Simulation summary

Task: estimate the r²SCAN-D4//ωB97X-D3(BJ) result for the reactant complex of the gas-phase protolysis WOF4 + N2H4 → WO(NH2NH)F3 + HF (singlet) (remark: not checked against measurements).
Answer: enthalpy relative to the separated reactants at 298 K -109.8 kJ mol⁻¹

Task: estimate the PBE0-D3(BJ)//ωB97X-D3(BJ) result for the gas-phase dissociation ZnMe(StBu) → Zn(StBu) + CH3 (remark: not checked against measurements).
Answer: bond dissociation energy D_0 3.00 eV

Task: estimate the HISS + one-dimensional multiphonon theory with HSE06 coupling result for the V_N–Sn_Ga pair in wurtzite gallium(III) nitride (net spin 0 μB at charge +2 and 1 μB at charge +1) (remark: from an extrapolated curve; such values missed their lab check badly, and real capture can be far faster).
Answer: electron capture cross-section σn at 300 K via direct multiphonon emission, defect charge q = +2 before capture 1.1e-14 cm²

Q: What does r²SCAN-D4//ωB97X-D3(BJ) give for the gas-phase electron-impact dissociative ionization AlH2Cl + e⁻ → H⁺ + AlHCl + 2e⁻ (remark: not checked against measurements)?
A: The minimum energy thermochemically required for the reaction at 0 K is 16.98 eV.

Task: estimate the RPBE on rescaled rev-vdW-DF2 geometries result for tin incorporated at one Si lattice site 6.1 Å beneath the CoSi2(111) surface (Si-terminated) (remark: the same calculation in rev-vdW-DF2 missed its lab check on pure metals; the thin clean slab is slightly more stable with its upper planes slid).
Answer: Sn-for-Si substitution energy vs. α-Sn(s) and Si(s) 1.80 eV

Task: estimate the HSE06 hybrid DFT result for L21 Au2InY (r2SCAN structure).
Answer: Fermi velocity averaged over the Fermi surface 10.5 ×10⁵ m/s

Task: estimate the r²SCAN + defect scattering theory result for the Ir_Si defect in nickel monosilicide (space group #62) (remark: not checked against measurements).
Answer: orientationally averaged specific residual resistivity (dilute limit) 27.1 μΩ cm per at.%, dρ_0,a/dc (c → 0) 17.4 μΩ cm per at.%, specific residual resistivity along the b axis (dilute limit) 26.3 μΩ cm per at.% and c-axis residual resistivity per atomic percent in the dilute limit 37.6 μΩ cm per at.%

Q: What does DFT-LDA give for wurtzite-structure AlN containing 8.33 at.% zinc and 8.33 at.% zirconium relative to total cations ((0001) film at +3% biaxial strain, one quasi-random Al40Zn4Zr4N48 cell, single domain) (remark: not checked against measurements)?
A: The stiffness matrix element C11 is 311 GPa, the stiffness matrix element C12 is 114 GPa, the stiffness matrix element C13 is 119 GPa, the stiffness matrix element C33 is 221 GPa and the stiffness matrix element C44 is 113 GPa.

Q: What does harmonic transition-state theory on r²SCAN+rVV10//rev-vdW-DF2 give for Al(C2H5)2* + TaBr5* → Al(C2H5)2Br* + TaBr4* on Al3Ta(110) (Al termination) (remark: the same calculation in rev-vdW-DF2 missed its lab check on barriers)?
A: The log10 of the reverse rate coefficient in s⁻¹ per surface site at 300 °C, for unit coverages of the reacting species is -1.2.

Q: What does DFT-LDA give for wurtzite GaN doped with 8.33% Sc on the cation sites ((0001) film at -2% biaxial strain, one quasi-random Ga44Sc4N48 cell) (remark: not checked against measurements)?
A: The κ⊥ (static, perpendicular to c, fixed strain) is 9.62 and the static dielectric constant along c at fixed strain is 10.87.

Q: What does DFT-LDA give for a parallel bilayer of WSi2N4 on MoSi2N4 in AbBcBbA CaAbAaC stacking (sites lettered from the bottom, anions in capitals, strained to a common lattice) (remark: not checked against measurements)?
A: The energy relative to AbBcBbA BcCaCcB stacking is -0.06 meV per unit cell, the distance from the top atomic plane of the lower layer to the bottom atomic plane of the upper layer is 2.999 Å, the ΔV (top vacuum − bottom vacuum) is -137.1 mV, the in-plane rigid-layer mode frequency is 15.5 cm-1 and the rigid-layer compressional mode frequency is 25.7 cm-1.

Q: What does r²SCAN+rVV10 give for layered hexagonal (held flat) Al0.75Sc0.25N with Ga on 8.33% of the cation sites (clamped to the wurtzite phase's (0001) plane at +2% biaxial strain, one quasi-random Al32Sc12Ga4N48 cell) (remark: not checked against measurements)?
A: The energy relative to the wz film is 180.6 meV per formula unit.

Q: What does r2SCAN meta-GGA give for an O atom (bonded to 2 In and 2 Ga; to 1 In and 2 Ga without the defect; 3.04 Å from the defect) at an O vacancy holding two H (charge +2; as one H on metal and a hydroxyl; the missing O was bonded to 2 Ga and 2 Zn; nearest metals Ga at 1.8 Å, Ga at 1.9 Å, Zn at 2.6 Å, Zn at 3.4 Å and Zn at 3.6 Å) in a-InGaZnO4 (low density, 5.24 g/cc) (remark: such values missed their lab check; a learned potential made the glass; includes a lasting rearrangement of the glass)?
A: The ¹⁷O quadrupole coupling constant (C_Q) is -3.24 MHz and the electric field gradient asymmetry parameter is 0.62.

Task: estimate the LC-ωPBE-D3(BJ)/SMD//B3LYP-D4 result for the reaction in which H2PO4⁻ helps water split the Si–N bond of the silicon nitride model fragment Si(NHSiH3)3-NH2 in an aqueous medium (3 further explicit waters, etchant at 1 mol/L, associative path) (remark: this method missed its lab check; the change with temperature is unreliable; ωB97M-V's Si-N barriers are far below those from measured etch rates).
Answer: log10 of the reaction rate per bond in 1/s from the Eyring equation at 80 °C with 1 M etchant 4.0 and log10 of the reaction rate per bond in 1/s from the Eyring equation at 160 °C with 1 M etchant 4.6

Q: What does r²SCAN+rVV10 give for rutile-phase TiO2 containing 1 Al and 1 Ta in place of Ti atoms per 8 formula units (lowest arrangement found, (110) film at -2% biaxial strain, space group Cm, the ideal rutile cell's axes a ≤ b) (remark: this method missed its lab check; for one orientation of the dopants; the cell is polar, so this may be a frozen ferroelectric's response; r2SCAN+rVV10 missed a lab check of how strain shifts anatase's soft mode; undoped rutile TiO2 comes out much too soft)?
A: The soft-mode frequency along the a axis is 58 cm-1, the soft-mode frequency along the b axis is 58 cm-1, the soft-mode wavenumber along c is 228 cm-1, the relative weight of the soft mode in the phonon part of the permittivity (E ∥ a) is 0.28, the relative contribution of the soft mode to the lattice dielectric constant along b is 0.28 and the fractional soft-mode contribution to ε_ion along c is 0.24.

Q: What does r²SCAN-D4//ωB97X-D3(BJ) give for the gas-phase dissociation SnF2Cl2 → SnFCl2 + F (remark: not checked against measurements)?
A: The bond dissociation energy D_0 is 4.52 eV.